Simulation summary

compound; case; functional; remark; apparent activation energy relative to the separated reactants [eV]; barrier height measured from the adsorbed state [eV]; shift of the transition-state energy by the inhibitor, inhibited less uninhibited surface, each at its best site [eV]; ΔE_rxn (separated reactants → adsorbed products) [eV]; overall energy change of reaction from isolated reactants to isolated products [eV]
dried amorphous SiO2, with strained, exposed Si and 1.4 free OH per nm²; "reaction O-H* + HfCl4 → O-HfCl3* + HCl at a full inhibitor layer of butanethiol (bound by BuSH → C4H9S* + H*; 0.7 per nm²), 1.45 nm² cell"; ωB97M-V//r2SCAN+rVV10; "not checked against measurements; one patch of a glass that a learned potential made; the slab has a lower form"; -0.24; 0.93; 0.04; -0.47; -0.15